Simulation summary

[PBE0-D3(BJ)//ωB97X-D3(BJ)] gas-phase dissociative ionization e⁻ + SiF3(OEt) → SiF2(OEt)⁺ + F + 2 e⁻ (remark: not checked against measurements): thermochemical threshold energy at 0 K = 14.57 eV
[PBE0-D3(BJ)] the gas-phase reaction ZrMe4 + H2S → ZrMe3(SH) + CH4 (remark: not checked against measurements; the barrier from the reactants' complex may be much higher): activation enthalpy at 298 K (one step, from separated reactants) = 9.7 kJ/mol, activation entropy at 298 K and 1 bar (one step, from separated reactants) = -140 J/(mol K)
[r²SCAN] Au2 Ga2 In1 (P63/mmc) (remark: not checked against measurements): share of the Fermi surface area (open sheets) = 100 %
[LAK] Pt2NiGe (Fmmm), r2SCAN structure, axes a < b < c: mean Fermi velocity = 2.78 ×10⁵ m/s
[ωB97M-V//ωB97X-D3(BJ)] gas-phase bond fission of SnH3Cl yielding SnH3 + Cl (remark: not checked against measurements): bond dissociation energy at 0 K = 3.96 eV
[scalar-relativistic r2SCAN] pair of neutral Br and Xe atoms in vacuum, different orbitals for different spins, lowest state found: net number of unpaired spins (0.7 Å apart) = 1, net number of unpaired spins (0.8 Å apart) = 1, net number of unpaired spins (0.9 Å apart) = 1, net number of unpaired spins (1 Å apart) = 1, net number of unpaired spins (1.1 Å apart) = 1, net number of unpaired spins (1.2 Å apart) = 1
[LAK on r2SCAN geometries] bulk SiGe (F-43m) in which 3.7% of the germanium sites are occupied by nitrogen (impurity density 8.7×10²⁰ cm⁻³), chemically ordered alloy, ordered neutral dopants, lattice constants fixed at pristine r2SCAN values, dopant site symmetry 3m, SOC neglected (remark: not checked against measurements; another form is close in energy, and other methods may prefer it; one dopant per cell can't show mixed charge states): number of free carriers per dopant in the host's bands = 0.00
[r2SCAN on HSE06 geometries] zincblende SiGe, Si-site Cu, an ordered alloy, charge -2, spin 1/2, about Cs symmetry, nucleus: Ge with 4 Si at 2.40 to 2.41 Å, 3.99 Å from the atom with the most spin, mean of 2 alike (remark: the isotropic part lacks core polarization): isotropic ⁷³Ge hyperfine coupling a = -9.25 MHz, axial ⁷³Ge hyperfine coupling b (A∥ = a + 2b) = -1.59 MHz